Relaxed structures from a DFT study of interstitial B at the C core of the basal 90° Shockley partial in SiC (P63mc)

They can include metastable forms and reference structures, such as a clean host or a free molecule. Learned potentials proposed many of the starting structures, and made any amorphous part.

The defect in the dipole's cell (BC448Si448, charge +1, net moment 2 μB), relaxed in r2SCAN:
897
Lattice="19.5527 -20.1928 -1.5565 17.7566 20.1928 1.5522 0 0 12.3107" pbc="T T T"
C 17.575 -17.963 -0.02
Si 19.372 -17.341 -0.019
C 19.457 -15.449 -0.016
Si 15.943 -14.789 -0.013
Si 21.249 -14.828 -0.018
C 15.971 -12.9 -0.012
C 21.286 -12.925 -0.016
Si 14.208 -12.266 -0.011
Si 19.515 -12.288 -0.014
Si 24.859 -12.32 -0.02
C 14.203 -10.393 -0.011
C 19.521 -10.396 -0.012
C 24.867 -10.406 -0.014
Si 12.428 -9.778 -0.009
Si 17.743 -9.761 -0.011
Si 23.085 -9.763 -0.012
Si 28.433 -9.767 -0.014
C 12.406 -7.903 -0.012
C 17.718 -7.869 -0.009
C 23.075 -7.85 -0.01
C 28.439 -7.835 -0.009
Si 8.881 -7.354 -0.019
Si 14.164 -7.265 -0.009
Si 19.488 -7.241 -0.009
Si 24.856 -7.206 -0.009
Si 30.231 -7.21 -0.016
C 8.88 -5.506 -0.03
C 14.118 -5.385 -0.008
C 19.434 -5.35 -0.008
C 24.827 -5.291 -0.004
C 30.254 -5.29 -0.022
Si 5.394 -4.836 -0.009
Si 10.621 -4.834 -0.014
Si 15.866 -4.737 -0.006
Si 21.199 -4.71 -0.009
Si 32.074 -4.693 -0.013
Si 26.616 -4.628 0.028
C 5.474 -2.955 -0.003
C 10.593 -2.965 -0.012
C 15.763 -2.845 -0.003
C 21.088 -2.813 -0.012
C 32.152 -2.784 -0.019
Si 8.837 -2.412 -0.037
Si 3.784 -2.249 0.003
Si 13.973 -2.232 0.001
Si 19.266 -2.198 -0.007
Si 24.648 -2.127 0.01
Si 30.369 -2.115 -0.03
C 8.873 -0.589 -0.022
C 4.102 -0.364 0.028
C 13.778 -0.345 0.017
C 19.066 -0.312 -0.005
C 35.995 -0.304 -0.01
Si 6.066 0.18 0.022
Si 11.977 0.276 0.031
C 26.564 -2.688 0.085
Si 27.186 0.545 0.351
Si 25.073 0.535 1.416
C 20.232 -17.983 1.518
C 22.126 -15.473 1.519
C 16.808 -15.429 1.524
Si 23.93 -14.864 1.513
Si 18.589 -14.806 1.523
C 13.328 -12.877 1.528
C 18.624 -12.911 1.525
C 23.959 -12.949 1.519
Si 16.859 -12.276 1.526
Si 22.183 -12.302 1.523
C 11.55 -10.404 1.53
C 16.859 -10.393 1.527
C 22.192 -10.4 1.526
C 27.54 -10.414 1.525
Si 9.773 -9.804 1.53
Si 15.083 -9.766 1.528
Si 20.409 -9.764 1.528
Si 25.76 -9.763 1.526
C 9.762 -7.942 1.525
C 15.058 -7.882 1.527
C 20.39 -7.863 1.529
C 25.76 -7.838 1.529
Si 11.52 -7.304 1.529
Si 16.821 -7.25 1.529
Si 22.166 -7.231 1.529
Si 27.546 -7.196 1.535
C 6.234 -5.486 1.53
C 11.491 -5.435 1.53
C 16.766 -5.364 1.531
C 22.117 -5.334 1.531
C 27.553 -5.273 1.545
Si 8.004 -4.918 1.506
Si 13.228 -4.766 1.532
Si 18.523 -4.724 1.531
Si 23.89 -4.683 1.532
Si 29.378 -4.663 1.531
C 8.022 -3.097 1.474
C 2.873 -2.878 1.534
C 13.144 -2.874 1.54
C 18.41 -2.83 1.532
C 23.779 -2.785 1.533
C 29.447 -2.761 1.531
Si 11.365 -2.276 1.535
Si 16.605 -2.211 1.538
Si 21.94 -2.18 1.531
Si 33.105 -2.176 1.524
C 1.347 -0.322 1.53
C 21.705 -0.295 1.528
C 33.342 -0.281 1.5
Si 9.327 0.228 1.483
Si 3.175 0.289 1.529
Si 19.901 0.329 1.537
Si 35.151 0.34 1.518
Si 29.926 0.403 1.516
C 8.986 2.113 1.512
C 3.372 2.181 1.53
C 19.737 2.22 1.54
Si 5.215 2.763 1.519
Si 10.775 2.774 1.54
Si 16.171 2.828 1.547
Si 21.477 2.867 1.539
Si 31.861 2.902 1.54
C 5.267 4.674 1.525
C 10.705 4.673 1.54
C 16.083 4.718 1.544
C 21.406 4.748 1.545
C 31.923 4.785 1.541
Si 7.073 5.295 1.514
Si 12.486 5.327 1.542
Si 17.85 5.358 1.543
Si 28.431 5.465 1.547
C 7.085 7.221 1.53
C 12.454 7.235 1.541
C 17.806 7.252 1.544
C 23.124 7.28 1.548
C 28.43 7.326 1.544
Si 10.662 7.857 1.542
Si 16.021 7.874 1.545
Si 21.345 7.884 1.545
C 10.661 9.774 1.544
C 16.009 9.768 1.545
C 21.328 9.759 1.544
C 26.645 9.778 1.544
Si 14.231 10.406 1.546
Si 19.556 10.392 1.544
Si 24.867 10.381 1.544
C 24.862 12.246 1.541
C 14.247 12.312 1.547
C 19.564 12.281 1.544
Si 16.036 12.929 1.546
Si 21.338 12.888 1.544
C 16.086 14.823 1.547
C 21.375 14.767 1.545
Si 17.881 15.446 1.547
Si 16.244 17.992 1.548
Si 6.346 -2.385 1.557
Si 27.655 -2.105 1.599
C 11.142 -0.386 1.578
C 16.398 -0.325 1.552
Si 14.576 0.296 1.572
C 14.404 2.189 1.554
C 30.085 2.292 1.554
C 24.922 2.382 1.55
Si 26.669 2.998 1.597
C 26.672 4.847 1.572
Si 23.153 5.404 1.551
Si 26.655 7.92 1.55
C 17.989 17.342 1.55
C 28.152 -0.243 1.717
C 6.741 -0.554 1.781
C 8.226 -0.565 2.657
Si 8.775 -2.377 2.98
Si 24.683 -2.129 3.043
C 24.417 -0.243 3
C 30.795 -0.25 3.014
Si 22.558 0.36 3.047
Si 7.942 2.734 3.015
C 7.96 4.649 3.047
C 17.574 -17.964 3.059
Si 19.371 -17.342 3.059
C 19.456 -15.45 3.061
Si 15.954 -14.777 3.065
Si 21.249 -14.828 3.06
C 15.978 -12.893 3.066
C 21.286 -12.925 3.062
Si 14.211 -12.268 3.068
Si 19.515 -12.289 3.064
Si 24.858 -12.321 3.06
C 14.205 -10.395 3.068
C 19.52 -10.396 3.067
C 24.867 -10.406 3.064
Si 12.43 -9.783 3.067
Si 17.742 -9.763 3.067
Si 23.085 -9.763 3.066
Si 28.432 -9.768 3.067
C 12.411 -7.912 3.063
C 17.717 -7.87 3.068
C 23.075 -7.85 3.068
C 28.439 -7.836 3.074
Si 8.879 -7.35 3.065
Si 14.167 -7.271 3.065
Si 19.487 -7.242 3.068
Si 24.856 -7.208 3.068
Si 30.231 -7.211 3.076
C 8.871 -5.497 3.056
C 14.123 -5.394 3.065
C 19.432 -5.351 3.07
C 24.83 -5.294 3.068
C 30.256 -5.291 3.083
Si 5.389 -4.835 3.075
Si 10.603 -4.824 3.062
Si 15.867 -4.739 3.07
Si 21.197 -4.712 3.069
Si 32.08 -4.7 3.072
Si 26.618 -4.631 3.073
C 5.461 -2.959 3.089
C 10.553 -2.929 3.07
C 15.763 -2.846 3.075
C 21.082 -2.817 3.069
C 32.17 -2.801 3.075
C 26.571 -2.693 3.074
Si 3.759 -2.256 3.078
Si 13.97 -2.238 3.082
Si 19.263 -2.2 3.072
Si 30.401 -2.12 3.068
C 3.948 -0.358 3.092
C 13.708 -0.356 3.131
C 19.058 -0.314 3.07
C 35.986 -0.303 3.061
Si 5.744 0.231 3.129
Si 0.493 0.319 3.069
Si 17.255 0.315 3.08
Si 32.555 0.369 3.051
C 6.071 2.123 3.066
C 11.681 2.131 3.101
C 17.086 2.207 3.081
C 22.365 2.245 3.079
C 32.707 2.259 3.074
C 27.531 2.376 3.144
Si 2.495 2.824 3.073
Si 13.47 2.792 3.093
Si 18.838 2.845 3.077
Si 24.077 2.932 3.1
Si 34.488 2.876 3.071
Si 29.282 3.004 3.089
C 13.39 4.689 3.083
C 18.753 4.731 3.081
C 24.039 4.799 3.099
C 29.304 4.853 3.082
Si 9.767 5.284 3.073
Si 15.169 5.341 3.083
Si 20.509 5.374 3.083
Si 25.788 5.448 3.106
Si 31.075 5.443 3.08
C 9.764 7.21 3.079
C 15.13 7.243 3.082
C 20.469 7.26 3.084
C 25.775 7.311 3.092
Si 7.982 7.857 3.075
Si 13.34 7.864 3.084
Si 18.689 7.878 3.083
Si 23.997 7.902 3.087
Si 29.314 7.926 3.084
C 13.334 9.77 3.085
C 18.673 9.763 3.083
C 23.983 9.766 3.083
Si 11.554 10.418 3.083
Si 16.899 10.4 3.083
Si 22.208 10.382 3.083
C 11.565 12.343 3.085
C 16.913 12.297 3.084
C 22.206 12.257 3.083
Si 23.979 12.849 3.082
Si 18.693 12.914 3.084
Si 13.362 12.95 3.084
C 18.742 14.803 3.085
C 13.403 14.852 3.084
Si 20.526 15.42 3.084
Si 15.212 15.465 3.084
C 15.313 17.365 3.083
Si 18.9 17.975 3.085
Si 11.838 0.233 3.175
Si 27.865 0.57 3.428
Si 8.265 0.208 4.373
Si 29.98 0.545 4.486
C 8.782 2.077 4.542
C 20.226 -17.982 4.6
C 22.123 -15.47 4.601
C 16.807 -15.432 4.603
Si 23.927 -14.858 4.6
Si 18.59 -14.809 4.603
C 13.326 -12.884 4.607
C 18.625 -12.913 4.604
C 23.958 -12.947 4.6
Si 16.86 -12.277 4.606
Si 22.182 -12.302 4.603
C 11.551 -10.404 4.607
C 16.859 -10.393 4.607
C 22.192 -10.4 4.604
C 27.539 -10.417 4.604
Si 9.774 -9.806 4.607
Si 15.084 -9.766 4.607
Si 20.41 -9.763 4.605
Si 25.76 -9.764 4.605
C 9.763 -7.945 4.602
C 15.057 -7.882 4.607
C 20.391 -7.861 4.607
C 25.759 -7.837 4.608
Si 11.523 -7.314 4.598
Si 16.82 -7.251 4.607
Si 22.168 -7.228 4.607
Si 27.541 -7.188 4.613
C 6.242 -5.478 4.605
C 11.498 -5.449 4.593
C 16.766 -5.365 4.609
C 22.124 -5.329 4.607
C 27.531 -5.249 4.624
Si 8.003 -4.878 4.586
Si 13.239 -4.788 4.608
Si 18.522 -4.725 4.609
Si 23.901 -4.677 4.606
Si 29.334 -4.614 4.608
C 8.026 -3.02 4.557
C 2.856 -2.877 4.611
C 13.171 -2.907 4.614
C 18.41 -2.832 4.611
C 23.813 -2.77 4.598
C 29.331 -2.634 4.603
Si 11.401 -2.358 4.631
Si 6.338 -2.311 4.62
Si 16.608 -2.213 4.614
Si 21.953 -2.178 4.601
Si 33.117 -2.177 4.605
C 1.317 -0.321 4.618
C 16.414 -0.326 4.619
C 21.711 -0.296 4.58
C 33.346 -0.282 4.6
Si 3.124 0.294 4.631
Si 14.602 0.294 4.632
Si 19.905 0.329 4.598
Si 35.151 0.339 4.606
Si 25.121 0.391 4.593
C 3.357 2.184 4.62
C 14.415 2.187 4.621
C 19.736 2.22 4.613
C 24.965 2.284 4.63
C 30.14 2.39 4.619
Si 10.687 2.685 4.611
Si 5.194 2.784 4.616
Si 16.177 2.829 4.618
Si 21.473 2.867 4.615
Si 31.895 2.943 4.616
C 10.661 4.62 4.617
C 5.258 4.685 4.613
C 16.085 4.718 4.619
C 21.404 4.749 4.621
C 26.669 4.835 4.647
C 31.942 4.812 4.617
Si 7.066 5.293 4.603
Si 12.461 5.299 4.618
Si 17.851 5.359 4.62
Si 23.148 5.416 4.627
Si 28.431 5.454 4.63
C 7.084 7.218 4.613
C 12.441 7.218 4.619
C 17.806 7.252 4.621
C 23.121 7.287 4.626
C 28.43 7.319 4.624
Si 10.657 7.854 4.618
Si 16.02 7.873 4.62
Si 21.344 7.888 4.623
Si 26.655 7.917 4.629
C 10.659 9.772 4.621
C 16.009 9.767 4.621
C 21.327 9.761 4.622
C 26.645 9.774 4.622
Si 14.231 10.406 4.621
Si 19.556 10.393 4.622
Si 24.868 10.379 4.622
C 24.863 12.244 4.62
C 14.247 12.313 4.622
C 19.563 12.281 4.623
Si 16.035 12.93 4.622
Si 21.337 12.888 4.622
C 16.084 14.824 4.623
C 21.371 14.767 4.623
Si 17.879 15.447 4.622
C 17.984 17.346 4.622
Si 16.239 17.993 4.621
Si 27.384 -2.077 4.666
C 6.512 -0.413 4.693
Si 26.672 2.979 4.671
C 11.017 -0.527 4.814
C 26.899 -0.236 4.78
C 9.483 -0.553 5.507
Si 8.958 -2.381 6.01
C 17.576 -17.965 6.138
Si 19.373 -17.343 6.142
C 19.458 -15.451 6.142
Si 15.944 -14.79 6.142
Si 21.25 -14.829 6.143
C 15.972 -12.901 6.143
C 21.286 -12.926 6.142
Si 14.209 -12.267 6.144
Si 19.515 -12.289 6.143
Si 24.86 -12.325 6.141
C 14.205 -10.394 6.145
C 19.521 -10.396 6.144
C 24.868 -10.409 6.143
Si 12.429 -9.781 6.146
Si 17.743 -9.762 6.145
Si 23.086 -9.764 6.144
Si 28.433 -9.768 6.142
C 12.408 -7.907 6.145
C 17.718 -7.869 6.146
C 23.075 -7.851 6.146
C 28.439 -7.836 6.147
Si 8.877 -7.349 6.136
Si 14.167 -7.272 6.148
Si 19.488 -7.242 6.146
Si 24.856 -7.207 6.147
Si 30.231 -7.21 6.139
C 8.878 -5.497 6.121
C 19.434 -5.351 6.147
C 30.254 -5.29 6.134
Si 10.634 -4.879 6.149
Si 5.383 -4.832 6.134
Si 21.2 -4.711 6.146
Si 32.074 -4.692 6.142
C 5.441 -2.956 6.126
C 21.089 -2.813 6.142
C 32.154 -2.784 6.136
Si 19.269 -2.199 6.146
Si 30.37 -2.115 6.125
C 19.076 -0.312 6.145
C 24.258 -0.264 6.104
C 35.985 -0.305 6.142
C 30.637 -0.219 6.079
Si 22.5 0.353 6.13
Si 32.498 0.375 6.122
C 11.703 2.125 6.142
Si 7.942 2.716 6.118
Si 13.483 2.801 6.149
C 7.962 4.636 6.143
C 14.123 -5.395 6.151
C 24.828 -5.291 6.151
Si 15.869 -4.742 6.15
Si 26.616 -4.628 6.184
C 10.639 -3.048 6.158
C 15.769 -2.85 6.155
C 26.565 -2.688 6.24
Si 3.744 -2.25 6.152
Si 13.982 -2.245 6.158
Si 24.648 -2.127 6.165
C 3.946 -0.352 6.183
C 13.787 -0.356 6.174
Si 5.763 0.249 6.197
Si 11.982 0.231 6.207
Si 0.474 0.321 6.154
Si 17.267 0.316 6.152
C 6.072 2.136 6.172
C 17.09 2.208 6.155
C 22.357 2.245 6.151
C 32.698 2.259 6.152
C 27.52 2.356 6.221
Si 2.486 2.829 6.16
Si 18.841 2.844 6.155
Si 24.073 2.935 6.152
Si 34.486 2.871 6.153
Si 29.274 2.957 6.174
C 13.394 4.694 6.155
C 18.755 4.73 6.158
C 24.037 4.8 6.159
C 29.298 4.824 6.168
Si 9.765 5.281 6.152
Si 15.173 5.344 6.156
Si 20.51 5.373 6.16
Si 25.788 5.446 6.18
Si 31.068 5.433 6.159
C 9.764 7.209 6.155
C 15.131 7.244 6.158
C 20.47 7.26 6.161
C 25.774 7.31 6.169
Si 7.981 7.853 6.156
Si 13.341 7.863 6.156
Si 18.689 7.879 6.16
Si 23.997 7.902 6.165
Si 29.314 7.927 6.161
C 13.336 9.768 6.158
C 18.673 9.763 6.16
C 23.983 9.765 6.162
Si 11.556 10.413 6.16
Si 16.899 10.4 6.16
Si 22.209 10.384 6.16
C 11.571 12.332 6.163
C 16.912 12.297 6.161
C 22.21 12.261 6.16
Si 13.365 12.948 6.163
Si 18.692 12.914 6.161
Si 23.984 12.854 6.158
C 13.408 14.849 6.165
C 18.736 14.804 6.162
Si 20.519 15.42 6.161
Si 15.215 15.465 6.163
C 15.32 17.364 6.163
Si 18.885 17.975 6.164
Si 27.185 0.545 6.507
Si 9.386 0.212 7.283
Si 8.015 -4.863 7.639
C 8.049 -2.986 7.58
Si 25.073 0.535 7.571
C 8.997 2.086 7.589
C 20.23 -17.984 7.685
C 22.125 -15.474 7.684
C 16.807 -15.43 7.68
Si 23.931 -14.866 7.683
Si 18.588 -14.807 7.68
C 23.958 -12.951 7.681
C 13.328 -12.877 7.684
C 18.624 -12.911 7.681
Si 16.859 -12.276 7.681
Si 22.183 -12.303 7.681
C 11.55 -10.403 7.686
C 16.859 -10.393 7.683
C 22.192 -10.4 7.682
C 27.541 -10.415 7.681
Si 9.772 -9.803 7.685
Si 15.084 -9.767 7.685
Si 20.41 -9.765 7.683
Si 25.762 -9.764 7.682
C 9.762 -7.94 7.678
C 15.058 -7.883 7.686
C 20.39 -7.863 7.685
C 25.76 -7.839 7.685
Si 11.524 -7.315 7.69
Si 16.821 -7.251 7.686
Si 22.166 -7.232 7.685
Si 27.546 -7.196 7.69
C 6.247 -5.463 7.672
C 11.499 -5.452 7.697
C 16.769 -5.365 7.688
C 22.118 -5.334 7.686
C 27.553 -5.273 7.7
Si 13.233 -4.774 7.69
Si 18.525 -4.725 7.686
Si 23.89 -4.683 7.688
Si 29.379 -4.663 7.687
C 2.856 -2.882 7.689
C 13.155 -2.882 7.699
C 18.416 -2.832 7.687
C 23.779 -2.785 7.688
C 29.448 -2.761 7.686
Si 6.307 -2.383 7.652
Si 11.379 -2.3 7.691
Si 16.616 -2.212 7.691
Si 21.941 -2.18 7.686
Si 33.106 -2.176 7.681
C 6.5 -0.511 7.717
C 11.133 -0.411 7.742
C 1.301 -0.322 7.695
C 16.431 -0.325 7.693
C 21.706 -0.295 7.683
C 33.343 -0.281 7.657
Si 3.098 0.296 7.703
Si 14.628 0.3 7.702
Si 19.904 0.329 7.691
Si 35.152 0.338 7.678
Si 29.927 0.403 7.672
C 3.351 2.185 7.702
C 14.417 2.192 7.69
C 19.738 2.22 7.694
C 30.086 2.291 7.71
C 24.921 2.382 7.706
Si 5.192 2.784 7.705
Si 10.783 2.771 7.674
Si 16.179 2.833 7.692
Si 21.477 2.867 7.694
Si 31.862 2.901 7.696
C 5.258 4.684 7.698
C 10.704 4.669 7.688
C 16.087 4.721 7.694
C 21.406 4.748 7.7
C 26.671 4.848 7.727
C 31.924 4.784 7.697
Si 7.073 5.277 7.693
Si 12.486 5.327 7.695
Si 17.853 5.36 7.695
Si 23.153 5.404 7.706
Si 28.432 5.465 7.703
C 7.087 7.209 7.696
C 12.453 7.235 7.697
C 17.808 7.253 7.698
C 23.124 7.28 7.704
C 28.43 7.326 7.699
Si 10.66 7.854 7.695
Si 16.022 7.875 7.696
Si 21.346 7.886 7.701
Si 26.654 7.918 7.706
C 10.66 9.772 7.698
C 16.009 9.768 7.698
C 21.328 9.761 7.7
C 26.645 9.776 7.7
Si 14.231 10.406 7.698
Si 19.556 10.393 7.699
Si 24.867 10.38 7.699
C 24.863 12.245 7.696
C 14.247 12.312 7.701
C 19.563 12.281 7.7
Si 16.034 12.929 7.7
Si 21.337 12.889 7.698
C 16.083 14.823 7.702
C 21.368 14.767 7.698
Si 17.877 15.446 7.702
C 17.981 17.343 7.704
Si 16.238 17.992 7.702
Si 27.655 -2.105 7.755
Si 26.669 2.998 7.753
C 28.153 -0.243 7.872
C 7.895 -0.38 8.245
C 17.572 -17.963 9.217
Si 19.369 -17.341 9.22
C 19.454 -15.449 9.219
Si 15.953 -14.776 9.22
Si 21.247 -14.827 9.219
C 15.977 -12.892 9.221
C 21.284 -12.925 9.219
Si 14.21 -12.268 9.224
Si 19.514 -12.288 9.22
Si 24.863 -12.326 9.216
C 14.205 -10.395 9.224
C 19.52 -10.396 9.222
C 24.87 -10.409 9.22
Si 12.431 -9.782 9.225
Si 17.742 -9.763 9.223
Si 23.087 -9.765 9.221
Si 28.434 -9.766 9.222
C 12.412 -7.912 9.226
C 17.717 -7.87 9.225
C 23.076 -7.851 9.223
C 28.44 -7.834 9.229
Si 8.877 -7.338 9.21
Si 14.168 -7.268 9.225
Si 19.487 -7.242 9.224
Si 24.857 -7.208 9.223
Si 30.231 -7.21 9.231
C 8.868 -5.476 9.196
C 14.124 -5.388 9.227
C 19.433 -5.352 9.226
C 24.83 -5.294 9.224
C 30.256 -5.291 9.238
Si 5.386 -4.843 9.215
Si 10.608 -4.821 9.221
Si 15.87 -4.738 9.227
Si 21.198 -4.712 9.225
Si 32.08 -4.7 9.228
Si 26.618 -4.63 9.229
C 5.456 -2.976 9.207
C 10.559 -2.925 9.226
C 15.771 -2.846 9.23
C 21.084 -2.817 9.225
C 32.17 -2.801 9.232
C 26.571 -2.693 9.229
Si 8.789 -2.399 9.182
Si 3.75 -2.262 9.226
Si 13.984 -2.229 9.233
Si 19.266 -2.2 9.228
Si 24.683 -2.129 9.198
Si 30.401 -2.12 9.224
C 3.903 -0.365 9.239
C 13.79 -0.342 9.234
C 19.062 -0.314 9.226
C 35.983 -0.303 9.228
C 24.416 -0.243 9.156
C 30.796 -0.25 9.171
Si 5.687 0.213 9.236
Si 0.489 0.318 9.246
Si 11.979 0.274 9.241
Si 17.262 0.316 9.234
Si 22.556 0.36 9.204
Si 32.555 0.369 9.208
C 6.094 2.092 9.222
C 11.729 2.167 9.22
C 17.086 2.209 9.233
C 22.364 2.245 9.235
C 32.707 2.259 9.23
Si 8.014 2.619 9.192
Si 2.494 2.822 9.246
Si 13.501 2.816 9.23
Si 18.838 2.846 9.232
Si 34.487 2.875 9.229
Si 29.282 3.004 9.244
C 7.987 4.586 9.213
C 13.409 4.708 9.233
C 18.754 4.732 9.235
C 29.304 4.853 9.237
Si 9.779 5.28 9.227
Si 15.182 5.351 9.234
Si 20.51 5.374 9.237
Si 31.074 5.443 9.235
C 9.766 7.209 9.233
C 15.137 7.251 9.236
C 20.47 7.261 9.238
C 25.774 7.311 9.248
Si 7.985 7.854 9.232
Si 13.346 7.873 9.235
Si 18.689 7.879 9.237
Si 23.997 7.903 9.243
Si 29.314 7.927 9.239
C 13.336 9.776 9.237
C 18.672 9.764 9.238
C 23.984 9.767 9.239
Si 11.555 10.419 9.237
Si 16.899 10.4 9.237
Si 22.21 10.387 9.238
C 11.565 12.344 9.24
C 16.912 12.297 9.239
C 22.212 12.265 9.237
Si 18.691 12.913 9.239
Si 23.986 12.862 9.232
Si 13.362 12.95 9.239
C 18.737 14.802 9.24
C 13.403 14.852 9.239
Si 20.52 15.417 9.238
Si 15.212 15.466 9.241
C 15.313 17.366 9.241
Si 18.884 17.974 9.244
C 27.531 2.376 9.299
Si 24.076 2.932 9.256
C 24.039 4.799 9.255
Si 25.788 5.448 9.262
Si 27.865 0.57 9.583
B 7.989 -0.461 9.713
C 6.609 -0.536 10.645
Si 29.979 0.545 10.641
Si 23.932 -14.866 10.748
Si 8.005 -4.9 10.746
C 8.02 -3.058 10.736
Si 6.323 -2.372 10.746
C 21.709 -0.295 10.737
Si 25.121 0.391 10.749
C 20.232 -17.981 10.755
C 22.126 -15.471 10.754
C 16.805 -15.431 10.758
Si 18.587 -14.807 10.758
C 23.959 -12.951 10.753
C 13.325 -12.883 10.762
C 18.623 -12.911 10.759
Si 16.858 -12.275 10.761
Si 22.184 -12.303 10.756
C 11.55 -10.403 10.763
C 16.858 -10.392 10.762
C 22.193 -10.4 10.759
C 27.541 -10.415 10.757
Si 9.773 -9.802 10.76
Si 15.083 -9.764 10.763
Si 20.411 -9.763 10.761
Si 25.762 -9.762 10.759
C 9.762 -7.938 10.75
C 15.058 -7.88 10.764
C 20.392 -7.861 10.762
C 25.759 -7.836 10.763
Si 11.521 -7.303 10.757
Si 16.821 -7.249 10.764
Si 22.169 -7.228 10.762
Si 27.541 -7.187 10.768
C 6.238 -5.479 10.757
C 11.493 -5.433 10.754
C 16.767 -5.364 10.766
C 22.124 -5.328 10.763
C 27.531 -5.249 10.779
Si 13.231 -4.764 10.762
Si 18.523 -4.724 10.765
Si 23.901 -4.676 10.762
Si 29.334 -4.613 10.763
C 2.874 -2.879 10.774
C 13.151 -2.874 10.765
C 18.411 -2.831 10.767
C 23.812 -2.769 10.754
C 29.33 -2.634 10.759
Si 11.378 -2.272 10.768
Si 16.61 -2.21 10.771
Si 21.952 -2.178 10.758
Si 33.117 -2.177 10.762
Si 27.384 -2.077 10.822
C 11.208 -0.383 10.778
C 1.344 -0.324 10.792
C 16.42 -0.324 10.775
C 33.346 -0.282 10.759
Si 9.409 0.217 10.793
Si 3.173 0.285 10.812
Si 14.614 0.302 10.782
Si 19.901 0.329 10.757
Si 35.151 0.34 10.769
C 9.021 2.106 10.75
C 3.381 2.176 10.783
C 14.418 2.196 10.776
C 19.732 2.22 10.771
C 24.965 2.284 10.785
C 30.139 2.39 10.775
Si 5.235 2.752 10.776
Si 10.799 2.786 10.764
Si 16.18 2.833 10.774
Si 21.471 2.866 10.771
Si 31.894 2.943 10.771
Si 26.672 2.979 10.826
C 5.274 4.664 10.773
C 10.715 4.68 10.768
C 16.09 4.723 10.774
C 21.403 4.749 10.776
C 26.669 4.835 10.803
C 31.941 4.812 10.773
Si 7.087 5.265 10.756
Si 12.495 5.334 10.772
Si 17.854 5.361 10.775
Si 23.147 5.416 10.782
Si 28.431 5.454 10.786
C 7.091 7.204 10.766
C 12.457 7.241 10.774
C 17.809 7.254 10.776
C 23.12 7.288 10.781
C 28.43 7.32 10.78
Si 10.663 7.858 10.772
Si 16.024 7.877 10.776
Si 21.343 7.889 10.778
Si 26.655 7.918 10.784
C 10.661 9.775 10.775
C 16.01 9.77 10.777
C 21.327 9.763 10.776
C 26.645 9.777 10.777
Si 14.232 10.409 10.777
Si 19.555 10.393 10.777
Si 24.868 10.383 10.776
C 14.247 12.315 10.778
C 19.562 12.28 10.777
C 24.863 12.251 10.772
Si 16.035 12.93 10.778
Si 21.336 12.887 10.776
C 16.084 14.825 10.779
C 21.369 14.763 10.776
Si 17.88 15.447 10.78
C 17.986 17.345 10.785
Si 16.239 17.993 10.783
C 26.898 -0.236 10.935
C 30.635 -0.219 12.234
C 24.257 -0.263 12.26
Si 0.491 0.321 12.314
Si 17.252 0.316 12.318
Si 22.499 0.354 12.286
Si 32.495 0.376 12.278
C 6.17 2.094 12.309
C 11.727 2.168 12.316
C 17.083 2.208 12.317
C 22.357 2.245 12.307
C 32.696 2.26 12.307
Si 8.035 2.693 12.284
Si 2.495 2.826 12.311
Si 13.498 2.816 12.317
Si 18.837 2.844 12.313
Si 24.073 2.935 12.307
Si 34.483 2.873 12.309
Si 29.273 2.957 12.329
C 7.993 4.627 12.296
C 13.408 4.708 12.313
C 18.753 4.73 12.315
C 24.037 4.801 12.315
C 29.297 4.824 12.323
Si 9.786 5.294 12.306
Si 15.181 5.35 12.314
Si 20.509 5.373 12.316
Si 25.788 5.447 12.335
Si 31.068 5.434 12.314
C 9.77 7.217 12.312
C 15.137 7.249 12.314
C 20.47 7.26 12.317
C 25.774 7.31 12.324
Si 7.985 7.856 12.305
Si 13.347 7.872 12.315
Si 18.689 7.878 12.316
Si 23.997 7.903 12.32
Si 29.314 7.928 12.317
C 13.338 9.774 12.316
C 18.672 9.763 12.316
C 23.984 9.767 12.316
Si 11.557 10.415 12.316
Si 16.899 10.4 12.317
Si 22.209 10.384 12.316
C 11.571 12.333 12.318
C 16.912 12.298 12.317
C 22.208 12.26 12.315
Si 13.365 12.948 12.319
Si 18.693 12.914 12.317
Si 23.981 12.853 12.313
C 13.409 14.849 12.321
C 18.741 14.803 12.318
Si 20.526 15.419 12.319
Si 15.216 15.464 12.32
C 15.32 17.364 12.322
Si 18.899 17.974 12.327
C 27.52 2.356 12.376
